Simulation summary

When the (10-10) surface of CrMoC2 [P-3m1, trigonal] (9.7-Å-thick slab) is calculated with PBE (remark: doubtful), the work function is 4.48 eV. When P substituting for S (P_S) (site 4 of 5) in Zn3Mg3S5Se [P3m1, trigonal] (20% P doping) is calculated with HSE03 (remark: doubtful), the net spin moment of the cell is 0.000 μB and the largest spin moment on one atom is 0.000 μB.